Calculated properties

Task: estimate the LAK with a full core hole on r²SCAN geometries result for an O atom (neighbours Ga at 1.90 Å (which has 5 O), Zn at 1.99 Å (4 O), Zn at 2.01 Å (4 O), Zn at 2.03 Å (4 O)) in amorphous ternary oxide containing gallium and zinc in a mole ratio of 2 to 1 (pristine structure from quench run 6, 1 eV line broadening, absolute energy scale set by the measured peak of ZnO) (remark: not checked against measurements; a learned potential made the glass).
Answer: oxygen K-edge photoabsorption cross section at peak 1 of 3 1.16 Mb, cross section at the 2nd of 3 maxima in the O K-edge NEXAFS 0.64 Mb and oxygen K-edge X-ray absorption cross section at peak 3 of 3 0.57 Mb

Q: What does r²SCAN with half a core hole give for an O atom (neighbours Ga at 1.86 Å (which has 4 O), Ga at 1.90 Å (4 O), Zn at 1.93 Å (4 O)) in amorphous ternary oxide containing gallium and zinc in a mole ratio of 1 to 1 (pristine structure from quench run 7, 1 eV line broadening, absolute energy scale set by the measured peak of ZnO) (remark: not checked against measurements; a learned potential made the glass)?
A: The oxygen K-edge photoabsorption cross section at peak 1 of 2 is 1.47 Mb and the cross section at the 2nd of 2 maxima in the O K-edge NEXAFS is 1.34 Mb.

Task: estimate the r²SCAN with half a core hole result for an O atom (neighbours Zn at 1.91 Å (which has 4 O), In at 2.08 Å (6 O), In at 2.13 Å (6 O)) in amorphous ternary oxide containing indium and zinc in a mole ratio of 1 to 5 (pristine structure from quench run 5, 1 eV line broadening, absolute energy scale set by the measured peak of ZnO) (remark: not checked against measurements; a learned potential made the glass).
Answer: oxygen K-edge photoabsorption cross section at peak 1 of 2 0.86 Mb and cross section at the 2nd of 2 maxima in the O K-edge NEXAFS 1.06 Mb

Q: What does LAK with a full core hole on r²SCAN geometries give for an O atom (neighbours Ga at 1.83 Å (which has 4 O), Zn at 2.04 Å (4 O), In at 2.13 Å (5 O), Zn at 2.32 Å (4 O); 2.01 Å from the defect) at an O vacancy (charge +2; the missing O was bonded to 1 In, 1 Ga and 2 Zn; nearest metals Zn at 1.9 Å, In at 2.4 Å, Zn at 2.8 Å, Ga at 2.8 Å and Ga at 3.6 Å) in amorphous In-Ga-Zn oxide (In:Ga:Zn = 2:1:1) (1 eV broadening, energy scale calibrated to ZnO's measured peak) (remark: not checked against measurements; a learned potential made the glass; includes a lasting rearrangement of the glass)?
A: The absorption cross-section at the only O K-edge peak is 1.16 Mb.

Task: estimate the r²SCAN with a full core hole result for an O atom (neighbours In at 2.10 Å (which has 5 O), In at 2.12 Å (5 O), In at 2.33 Å (6 O), Zn at 2.46 Å (5 O)) in amorphous ternary oxide containing indium and zinc in a mole ratio of 5 to 1 (pristine structure from quench run 2, 1 eV line broadening, absolute energy scale set by the measured peak of ZnO) (remark: not checked against measurements; a learned potential made the glass).
Answer: oxygen K-edge photoabsorption cross section at peak 1 of 3 1.27 Mb, cross section at the 2nd of 3 maxima in the O K-edge NEXAFS 0.63 Mb and oxygen K-edge X-ray absorption cross section at peak 3 of 3 0.40 Mb

Q: What does r²SCAN with half a core hole give for an O atom (neighbours Ga at 1.86 Å (which has 4 O), Ga at 1.86 Å (4 O), Ga at 1.88 Å (4 O)) in amorphous InGaZnO4 of low density (5.24 g/cm³) (defect-free, quenched sample 7, 1 eV broadening, energy scale calibrated to ZnO's measured peak) (remark: not checked against measurements; a learned potential made the glass)?
A: The absorption cross-section at the only O K-edge peak is 1.34 Mb.